First-principles data

Task: estimate the RPBE//rev-vdW-DF2 result for the reaction Ru(PhEt)(chd)* + O* → Ru(cyclo[CH2CHCHCHCHCH])(PhEt)* + OH* on Ru(10-11) (PhEt: ethylbenzene, chd: 1,3-cyclohexadiene) (remark: an adsorbed state has a lower form, perhaps behind a barrier; a lower path, on which other bonds change too, may exist).
Answer: transition-state energy relative to the separately adsorbed reactants 2.23 eV